DFT results

Calculations on C on O's site in cristobalite-type BPO4 (space group I-4) with r²SCAN with HSE06 band edges yield a number of unpaired electrons per defect of charge +2 of 0.00, a number of unpaired electrons per defect of charge +1 of 1, a number of unpaired electrons per defect of charge 0 of 2, a number of unpaired electrons per defect of charge -1 of 1 and a number of unpaired electrons per defect of charge -2 of 0.00.